Simulation summary

Calculations on HfSn2TiS8 in C2/m (+1.2% biaxial strain in the (001) plane) with HSE06 hybrid DFT yield a volume of 23 Å³/atom. Calculations on G-phase MnAl$_{12}$ (at 10 gigapascals) with OFR2 yield a volume of 14 Å³/atom. With PET-OMAD-S (machine-learned potential), we obtain for intermetallic Nb$_7$Co$_6$ in No. 166 (at 4 gigapascals) a volume of 14 Å³/atom. With PET-OMat-S (machine-learned potential), we obtain for Sr12Si3GeO4 in Pm a volume of 26 Å³/atom. With rev-vdW-DF2, we obtain for VReSe$_2$Te$_2$ in No. 187 a volume of 23 Å³/atom. Calculations on GaAl2Sb3 in P3m1 with DFT (PBEsol) yield a volume of 29 Å³/atom. With PET-MAD-S 1.6 (machine-learned potential), we obtain for rubidium lead hafnium selenide (Rb$_2$PbHfSe$_4$) in No. 1 a volume of 30 Å³/atom. With DFT (PBEsol), we obtain for ordered Hf$_{0.5}$Zr$_{0.5}$Mo$_2$O$_8$ in No. 6 (under biaxial strain of +1.6% in the (001) plane) a volume of 18 Å³/atom.